DFT results

Task: estimate the HSE06 with spin–orbit coupling result for free carriers (electrons) in ScIn3S6 (#146).
Answer: maximum power factor divided by relaxation time at 300 K 5.1 ×10¹⁰ W/(m K² s), maximum power factor divided by relaxation time at 600 K 13 ×10¹⁰ W/(m K² s) and maximum power factor divided by relaxation time at 900 K 22 ×10¹⁰ W/(m K² s)

Q: What does HSE06 with spin–orbit coupling give for mobile holes (h⁺) in OsSbSe (#14)?
A: The maximum power factor divided by relaxation time at 300 K is 21 ×10¹⁰ W/(m K² s), the maximum power factor divided by relaxation time at 600 K is 36 ×10¹⁰ W/(m K² s) and the maximum power factor divided by relaxation time at 900 K is 42 ×10¹⁰ W/(m K² s).

Q: What does HSE06 with spin–orbit coupling give for mobile holes (h⁺) in BaAlSiH (#156)?
A: The maximum power factor divided by relaxation time at 300 K is 13 ×10¹⁰ W/(m K² s), the maximum power factor divided by relaxation time at 600 K is 48 ×10¹⁰ W/(m K² s) and the maximum power factor divided by relaxation time at 900 K is 81 ×10¹⁰ W/(m K² s).

Task: estimate the r2SCAN with spin–orbit coupling result for free carriers (electrons) in YbMgGa4 (#187) (remark: The undoped crystal's own electrons and holes change the coefficient by 10 μV/K or more up to 10²¹ per cm³ at 300 K, up to 10²¹ at 600 K and up to 10²¹ at 900 K, and the second set's often at heavier doping and lower temperature too. Those values hang on the overlap, and on giving electrons and holes the same relaxation time. r2SCAN can close a real gap. HSE06 gives these bands no gap).
Answer: maximum power factor divided by relaxation time at 300 K 16 ×10¹⁰ W/(m K² s), maximum power factor divided by relaxation time at 600 K 50 ×10¹⁰ W/(m K² s) and maximum power factor divided by relaxation time at 900 K 83 ×10¹⁰ W/(m K² s)

Q: What does r2SCAN with spin–orbit coupling give for mobile holes (h⁺) in SrZrSiO5 (#15)?
A: The maximum power factor divided by relaxation time at 300 K is 30 ×10¹⁰ W/(m K² s), the maximum power factor divided by relaxation time at 600 K is 39 ×10¹⁰ W/(m K² s) and the maximum power factor divided by relaxation time at 900 K is 42 ×10¹⁰ W/(m K² s).

Task: estimate the r2SCAN with spin–orbit coupling result for mobile holes (h⁺) in BaAu2SnS4 (#20) (remark: The undoped crystal's own electrons and holes change the coefficient by 10 μV/K or more up to 10¹⁸ per cm³ at 900 K, and the second set's often at heavier doping and lower temperature too. Those values hang on the gap, and on giving electrons and holes the same relaxation time. r2SCAN usually makes a gap too narrow. HSE06 gives these bands a gap of 1.40 eV).
Answer: maximum power factor divided by relaxation time at 300 K 3.1 ×10¹⁰ W/(m K² s), maximum power factor divided by relaxation time at 600 K 8.1 ×10¹⁰ W/(m K² s) and maximum power factor divided by relaxation time at 900 K 13 ×10¹⁰ W/(m K² s)

Q: What does HSE06 with spin–orbit coupling give for free carriers (electrons) in LaY3O6 (#206)?
A: The maximum power factor divided by relaxation time at 300 K is 3.2 ×10¹⁰ W/(m K² s), the maximum power factor divided by relaxation time at 600 K is 9.1 ×10¹⁰ W/(m K² s) and the maximum power factor divided by relaxation time at 900 K is 15 ×10¹⁰ W/(m K² s).

Task: estimate the HSE06 with spin–orbit coupling result for holes in Ca2ZnO3 (Cmc21).
Answer: maximum power factor divided by relaxation time at 300 K 35 ×10¹⁰ W/(m K² s), maximum power factor divided by relaxation time at 600 K 42 ×10¹⁰ W/(m K² s) and maximum power factor divided by relaxation time at 900 K 46 ×10¹⁰ W/(m K² s)

Q: What does HSE06 with spin–orbit coupling give for mobile holes (h⁺) in spinel CdSc2S4?
A: The maximum power factor divided by relaxation time at 300 K is 12 ×10¹⁰ W/(m K² s), the maximum power factor divided by relaxation time at 600 K is 35 ×10¹⁰ W/(m K² s) and the maximum power factor divided by relaxation time at 900 K is 58 ×10¹⁰ W/(m K² s).

Task: estimate the HSE06 with spin–orbit coupling result for mobile holes (h⁺) in BaNb4O11 (#182).
Answer: maximum power factor divided by relaxation time at 300 K 14 ×10¹⁰ W/(m K² s), maximum power factor divided by relaxation time at 600 K 22 ×10¹⁰ W/(m K² s) and maximum power factor divided by relaxation time at 900 K 22 ×10¹⁰ W/(m K² s)

Task: estimate the HSE06 with spin–orbit coupling result for free carriers (electrons) in BeZnSn2As4 (#82).
Answer: maximum power factor divided by relaxation time at 300 K 13 ×10¹⁰ W/(m K² s), maximum power factor divided by relaxation time at 600 K 49 ×10¹⁰ W/(m K² s) and maximum power factor divided by relaxation time at 900 K 91 ×10¹⁰ W/(m K² s)

Q: What does HSE06 with spin–orbit coupling give for electrons in CsTaB2O6 (Pmn21)?
A: The maximum PF/τ at 300 K with a Seebeck coefficient of at least 100 μV/K in magnitude is 5.1 ×10¹⁰ W/(m K² s).